DFT results

1. thermal ALD of RuAl on Al-terminated RuAl(100) from RuH2(PF3)4, then AlCl3, then H2, doses: 10 Pa for 2 s then 100 Pa for 10 s then 100 Pa for 10 s, with 5 s purges: a mean-field microkinetic model on r2SCAN+rVV10//rev-vdW-DF2 (worse than guessing on published processes) (remark: this model missed its lab check; growth from the precursor alone may be false; no growth of RuAl, with solid RuP2 favoured; that may be false, as this functional puts deposition too far uphill) net Al growth per cycle (300 °C) 0.00 atoms/nm², net Ru growth per cycle (300 °C) 0.00 atoms/nm²